Q: What does DFT (r2SCAN) give for a Ga atom (neighbours O at 1.80, 1.85, 1.85 and 1.93 Å; nearest metal In at 2.92 Å; 2.48 Å from the defect) at an O vacancy (charge +2; the missing O was bonded to 1 In and 2 Ga; nearest metals Ga at 2.1 Å, In at 2.4 Å, Ga at 2.5 Å, Ga at 3.2 Å and Ga at 3.4 Å) in amorphous In-Ga-Zn oxide (In:Ga:Zn = 1:2:1) (remark: not checked against measurements; a learned potential made the glass; without the cell's charged background, about 0.2 eV higher per unit of positive charge; with the core hole its sign may differ)?
A: The Ga 1s binding energy shift in the initial-state approximation, relative to the Ga mean in the pristine film is 0.47 eV and the Ga 1s binding energy shift in the initial-state approximation, relative to the same atom without the defect is 0.74 eV.

Q: What does DFT (r2SCAN) give for a Ga atom (neighbours O at 1.81, 1.85, 1.89 and 1.92 Å; nearest metal Ga at 3.08 Å; 2.67 Å from the defect) at interstitial H (charge +1; as a hydroxyl; nearest metals Ga at 2.5 Å, Ga at 2.6 Å, In at 2.7 Å, Ga at 2.7 Å and In at 2.9 Å) in amorphous In-Ga oxide (In:Ga = 1:2) (remark: not checked against measurements; a learned potential made the glass; includes a lasting rearrangement of the glass; without the cell's charged background, about 0.2 eV higher per unit of positive charge; with the core hole its sign may differ)?
A: The Ga 1s binding energy shift in the initial-state approximation, relative to the Ga mean in the pristine film is 0.37 eV and the Ga 1s binding energy shift in the initial-state approximation, relative to the same atom without the defect is 0.48 eV.

Task: estimate the DFT (r2SCAN) result for a Ga atom (bonded to 4 O; 2.67 Å from the defect) at interstitial H (charge -1; as H on metal; nearest metals In at 1.8 Å, Ga at 2.3 Å, Ga at 2.7 Å, Zn at 2.8 Å and Zn at 3.0 Å) in amorphous InGaZnO_x (In/Ga/Zn molar ratio 4/2/3) (remark: not checked against measurements; a learned potential made the glass; usually not the lowest form at this charge; without the cell's charged background, about 0.2 eV higher per unit of positive charge; with the core hole its sign may differ).
Answer: Ga 1s binding energy shift in the initial-state approximation, relative to the Ga mean in the pristine film -0.09 eV and Ga 1s binding energy shift in the initial-state approximation, relative to the same atom without the defect 0.06 eV

Q: What does DFT (r2SCAN) give for a Ga atom (bonded to 5 O; 2.47 Å from the defect) at interstitial H (charge -1; as a hydroxyl; nearest metals Ga at 2.5 Å, Ga at 2.6 Å, In at 2.7 Å, In at 2.7 Å and In at 2.8 Å) in amorphous InGaZnO_x (In/Ga/Zn molar ratio 2/1/1) (remark: not checked against measurements; a learned potential made the glass; metals trap two of the electrons, and in HSE06 such forms are almost never as stable as charge +1; includes a lasting rearrangement of the glass; without the cell's charged background, about 0.2 eV higher per unit of positive charge; with the core hole its sign may differ)?
A: The Ga 1s binding energy shift in the initial-state approximation, relative to the Ga mean in the pristine film is 0.25 eV and the Ga 1s binding energy shift in the initial-state approximation, relative to the same atom without the defect is 0.06 eV.

Task: estimate the DFT (r2SCAN) result for a Ga atom (bonded to 4 O; 3.53 Å from the defect) at an O vacancy holding one H (charge +1; as H on metal; the missing O was bonded to 1 In and 2 Ga; nearest metals Ga at 1.8 Å, Ga at 2.2 Å, In at 2.5 Å, Ga at 2.8 Å and In at 3.6 Å) in amorphous In-Ga oxide (In:Ga = 1:1) (remark: not checked against measurements; a learned potential made the glass; without the cell's charged background, about 0.2 eV higher per unit of positive charge; with the core hole its sign may differ).
Answer: Ga 1s binding energy shift in the initial-state approximation, relative to the Ga mean in the pristine film -0.03 eV and Ga 1s binding energy shift in the initial-state approximation, relative to the same atom without the defect -0.05 eV

Task: estimate the DFT (r2SCAN) result for a Ga atom (neighbours O at 1.80, 1.83 and 1.84 Å; H at 1.66 Å; nearest metal Zn at 2.91 Å; 1.66 Å from the defect) at an O vacancy holding one H (charge +1; as H on metal; the missing O was bonded to 1 In, 1 Ga and 1 Zn; nearest metals Ga at 2.0 Å, Zn at 2.0 Å, In at 2.5 Å, Zn at 3.2 Å and In at 3.4 Å) in glassy InGaZnO₄ (remark: not checked against measurements; a learned potential made the glass; without the cell's charged background, about 0.2 eV higher per unit of positive charge; with the core hole its sign may differ).
Answer: Ga 1s binding energy shift in the initial-state approximation, relative to the Ga mean in the pristine film 0.10 eV and Ga 1s binding energy shift in the initial-state approximation, relative to the same atom without the defect 0.55 eV

Task: estimate the DFT (r2SCAN) result for a Ga atom (bonded to 5 O; 3.49 Å from the defect) at an O vacancy (charge 0; the missing O was bonded to 3 Ga; nearest metals Ga at 1.5 Å, Ga at 1.7 Å, Ga at 2.2 Å, Ga at 3.3 Å and Ga at 3.5 Å) in glassy Ga₂O₃ (remark: not checked against measurements; a learned potential made the glass; with the core hole its sign may differ).
Answer: Ga 1s binding energy shift in the initial-state approximation, relative to the Ga mean in the pristine film 0.53 eV and Ga 1s binding energy shift in the initial-state approximation, relative to the same atom without the defect 0.05 eV

Q: What does DFT (r2SCAN) give for a Ga atom (bonded to 4 O; 3.29 Å from the defect) at an O vacancy holding one H (charge -1; as H on metal; the missing O was bonded to 4 In; nearest metals In at 1.7 Å, In at 2.2 Å, In at 2.3 Å, In at 2.6 Å and In at 3.7 Å) in amorphous InGaZnO_x (In/Ga/Zn molar ratio 5/1/6) (remark: not checked against measurements; a learned potential made the glass; it may ionize in a larger cell; metals trap two of the electrons, and in HSE06 such forms are almost never as stable as charge +1; without the cell's charged background, about 0.2 eV higher per unit of positive charge; with the core hole its sign may differ)?
A: The Ga 1s binding energy shift in the initial-state approximation, relative to the Ga mean in the pristine film is -0.23 eV and the Ga 1s binding energy shift in the initial-state approximation, relative to the same atom without the defect is 0.04 eV.

Q: What does DFT (r2SCAN) give for a Ga atom (bonded to 5 O; to 6 O without the defect; 2.25 Å from the defect) at an O vacancy holding one H (charge -1; as H on metal; the missing O was bonded to 3 Ga; nearest metals Ga at 1.8 Å, Ga at 2.0 Å, Ga at 2.3 Å, In at 2.8 Å and Ga at 2.9 Å) in amorphous In-Ga-Zn oxide (In:Ga:Zn = 1:4:1) (remark: not checked against measurements; a learned potential made the glass; metals trap two of the electrons, and in HSE06 such forms are almost never as stable as charge +1; includes a lasting rearrangement of the glass; without the cell's charged background, about 0.2 eV higher per unit of positive charge; with the core hole its sign may differ)?
A: The Ga 1s binding energy shift in the initial-state approximation, relative to the Ga mean in the pristine film is 0.47 eV and the Ga 1s binding energy shift in the initial-state approximation, relative to the same atom without the defect is 0.43 eV.

Q: What does DFT (r2SCAN) give for a Ga atom (bonded to 4 O; 3.24 Å from the defect) at an O vacancy holding one H (charge +1; as H on metal; the missing O was bonded to 1 Ga and 3 Zn; nearest metals Zn at 1.7 Å, Zn at 1.8 Å, Zn at 2.6 Å, Ga at 3.2 Å and Ga at 3.2 Å) in a-Ga-Zn-O (cation ratio Ga:Zn = 1:1) (remark: not checked against measurements; a learned potential made the glass; includes a lasting rearrangement of the glass; without the cell's charged background, about 0.2 eV higher per unit of positive charge; with the core hole its sign may differ)?
A: The Ga 1s binding energy shift in the initial-state approximation, relative to the Ga mean in the pristine film is 0.30 eV and the Ga 1s binding energy shift in the initial-state approximation, relative to the same atom without the defect is 0.55 eV.

Q: What does DFT (r2SCAN) give for a Ga atom (with a share of the trapped electrons; neighbours O at 1.88, 1.92 and 1.93 Å; nearest metal Zn at 2.35 Å; 3.33 Å from the defect) at interstitial H (charge -1; as a hydroxyl; nearest metals Ga at 2.4 Å, Zn at 2.4 Å, Ga at 2.7 Å, Ga at 2.9 Å and Ga at 2.9 Å) in a-Ga-Zn-O (cation ratio Ga:Zn = 2:1) (remark: not checked against measurements; a learned potential made the glass; metals trap two of the electrons, and in HSE06 such forms are almost never as stable as charge +1; includes a lasting rearrangement of the glass; without the cell's charged background, about 0.2 eV higher per unit of positive charge; with the core hole its sign may differ)?
A: The Ga 1s binding energy shift in the initial-state approximation, relative to the Ga mean in the pristine film is -0.34 eV and the Ga 1s binding energy shift in the initial-state approximation, relative to the same atom without the defect is -0.55 eV.

Q: What does DFT (r2SCAN) give for a Ga atom (bonded to 5 O; to 4 O without the defect; 3.29 Å from the defect) at an O vacancy (charge +2; the missing O was bonded to 1 In, 1 Ga and 1 Zn; nearest metals In at 2.4 Å, Zn at 2.4 Å, Ga at 3.2 Å, Ga at 3.3 Å and In at 3.4 Å) in amorphous In-Ga-Zn oxide (In:Ga:Zn = 1:3:2) (remark: not checked against measurements; a learned potential made the glass; includes a lasting rearrangement of the glass; without the cell's charged background, about 0.2 eV higher per unit of positive charge; with the core hole its sign may differ)?
A: The Ga 1s binding energy shift in the initial-state approximation, relative to the Ga mean in the pristine film is 0.11 eV and the Ga 1s binding energy shift in the initial-state approximation, relative to the same atom without the defect is 0.03 eV.

Q: What does DFT (r2SCAN) give for a Ga atom (with a share of the trapped electrons; neighbours O at 1.87, 1.88 and 1.95 Å; nearest metal Zn at 2.72 Å; 1.56 Å from the defect) at an O vacancy (charge 0; the missing O was bonded to 1 Ga and 2 Zn; nearest metals Ga at 1.6 Å, Zn at 1.7 Å, Zn at 1.8 Å, In at 3.0 Å and Ga at 3.4 Å) in amorphous InGaZnO_x (In/Ga/Zn molar ratio 5/1/3) (remark: not checked against measurements; a learned potential made the glass; with the core hole its sign may differ)?
A: The Ga 1s binding energy shift in the initial-state approximation, relative to the Ga mean in the pristine film is 0.54 eV and the Ga 1s binding energy shift in the initial-state approximation, relative to the same atom without the defect is 0.24 eV.

Q: What does DFT (r2SCAN) give for a Ga atom (bonded to 4 O; 3.66 Å from the defect) at interstitial H (charge -1; as a hydroxyl; nearest metals In at 2.7 Å, In at 2.7 Å, In at 2.7 Å, Ga at 2.8 Å and In at 3.2 Å) in a-In-Ga-O (cation ratio In:Ga = 3:1) (remark: not checked against measurements; a learned potential made the glass; metals trap two of the electrons, and in HSE06 such forms are almost never as stable as charge +1; includes a lasting rearrangement of the glass; without the cell's charged background, about 0.2 eV higher per unit of positive charge; with the core hole its sign may differ)?
A: The Ga 1s binding energy shift in the initial-state approximation, relative to the Ga mean in the pristine film is 0.21 eV and the Ga 1s binding energy shift in the initial-state approximation, relative to the same atom without the defect is 0.16 eV.

Task: estimate the DFT (r2SCAN) result for a Ga atom (bonded to 5 O; 2.70 Å from the defect) at interstitial H (charge -1; as a hydroxyl; nearest metals Ga at 2.3 Å, In at 2.6 Å, In at 2.7 Å, Ga at 2.7 Å and In at 2.9 Å) in amorphous InGaZnO_x (In/Ga/Zn molar ratio 2/2/1) (remark: not checked against measurements; a learned potential made the glass; the structure isn't a minimum in HSE06; metals trap two of the electrons, and in HSE06 such forms are almost never as stable as charge +1; without the cell's charged background, about 0.2 eV higher per unit of positive charge; with the core hole its sign may differ).
Answer: Ga 1s binding energy shift in the initial-state approximation, relative to the Ga mean in the pristine film -0.11 eV and Ga 1s binding energy shift in the initial-state approximation, relative to the same atom without the defect 0.07 eV

Q: What does DFT (r2SCAN) give for a Ga atom (bonded to 4 O; to 5 O without the defect; 3.45 Å from the defect) at an O vacancy holding one H (charge +1; as H on metal; the missing O was bonded to 2 Ga and 2 Zn; nearest metals Ga at 1.9 Å, Zn at 2.0 Å, Zn at 2.3 Å, Ga at 2.4 Å and Ga at 3.2 Å) in a-Ga-Zn-O (cation ratio Ga:Zn = 5:1) (remark: not checked against measurements; a learned potential made the glass; without the cell's charged background, about 0.2 eV higher per unit of positive charge; with the core hole its sign may differ)?
A: The Ga 1s binding energy shift in the initial-state approximation, relative to the Ga mean in the pristine film is -0.34 eV and the Ga 1s binding energy shift in the initial-state approximation, relative to the same atom without the defect is 0.04 eV.